crystal & space group & system & method & remark & result \\
\hline
Nb$_3$Br$_8$ & - & $\mathrm{V_{Br}}^{0}$ center (site 2 of 4) in a sheet, 33-atom cell & rev-vdW-DF2 & - & density of states within about 0.4 eV of the Fermi level 0.335 states/eV per atom \\
Cr2Ag2SbS6 & C2/m & - & DFT (PBEsol) & - & magnetic moment 0.45 μB/atom \\
La$_2$SbO$_2$ & I4/mmm, no. 139 & (101) surface plane, 3.8 Å film & r2SCAN meta-GGA & doubtful: the cells may differ in a second way, such as a distortion that only some of them made, so their differences needn't come from the stated change & work function 3.34 eV \\
RbCl$_3$ & P-1, no. 2 & (100) surface plane, 22.0 Å film & HSE06 hybrid DFT & - & calculated smallest direct gap 3.832 eV \\
M'-YTaO$_4$ & - & $\mathrm{Fe_{Ta}}$ center, 1 in 4 & DFT (PBEsol) & - & net spin moment of the cell 3 μB; largest spin moment on one atom 2.083 μB \\
Ga$_3$Al$_3$N$_5$P & Cm, no. 8 & $\mathrm{V_{N}}^{0}$ center (site 4 of 5), 36-atom cell & r2SCAN meta-GGA & - & mean outward shift of the defect site's first shell of neighbours -0.003 Å; largest shift of a host atom 0.198 Å \\
MgZn$_3$Ge$_2$O$_8$ & R-3m, no. 166 & - & rigid-ion Morse (force field) & - & shear modulus (Hill average) 89.73 GPa; Young's modulus (Hill average) 230.9 GPa; highest zone-centre vibration of the computed cell 886.5 cm⁻¹; energy of mixing from Mg2GeO4 and Zn2GeO4 in the Fd-3m structure 0.863 meV/atom; Poisson's ratio (Hill average) 0.286; longitudinal speed of sound in a polycrystal 7.199 km/s \\
Y$_3$Rh$_2$Sn & P4/mmm, no. 123 & (101) surface plane, 9.7 Å film & mBEEF & - & work function 3.27 eV \\
HfRhAl & Pnma, no. 62 & (010) surface plane, 8.5 Å film & DFT (PBEsol) & - & work function 4.48 eV \\
Ta$_4$CoAl & P4/mcc, no. 124 & (101) surface plane, 7.8 Å film & DFT-LDA & doubtful: it includes the strain energy of another functional's geometry & surface energy 2.88 J/m2 \\
SrCaZnAs$_2$ & Cmc2$_1$, no. 36 & (010) surface plane, 8.2 Å film & vdW-DF3-opt2 & - & electron affinity 2.55 eV \\
HfWSi & Pnma, no. 62 & $\mathrm{Nb_{Hf}}$ center, 1 in 8 & DFT (PBEsol) & - & density of states within about 0.4 eV of the Fermi level 0.438 states/eV per atom \\
C15 YbCo$_2$ & - & - & AM05 & 4f moments left out & density of states within about 0.4 eV of the Fermi level 1.236 states/eV per atom; spin polarisation near the Fermi level -60.38 %; largest spin moment on one atom 1.337 μB \\
α-MoB2 & P6/mmm & Na substituting for Mo, 1 in 18 & DFT (PBEsol) & - & substitution energy 0.95 eV \\
HfSn$_3$Se$_8$ & P-1, no. 2 & $\mathrm{P_{Se}}$ center (site 1 of 4), 1 in 16 & rVV10 & - & substitution energy 1.72 eV \\
Pd4AuZn5 & P4/mmm & (110) surface, 8.1 Å film & r²SCAN+rVV10+SOC & - & work function 4.68 eV \\